Simulation summary

Formula & System & Functional & Remark & Free-surface segregation energy from a substitutional site in bulk Cu (negative if bound) (solute at its most stable site on either fracture surface) [eV] \\
\hline
Ni at the Σ7 symmetric tilt GB with (321) boundary plane and [-111] rotation axis in fcc Cu & Γ = 1/0.96 atoms/nm² & r²SCAN & not checked against measurements & 0.00 \\